First-principles data

ordered In0.25Al0.25Ga0.5P(010) surface [No. 8], 7.9 Å thick film by PBE => VBM depth below vacuum 5.54 eV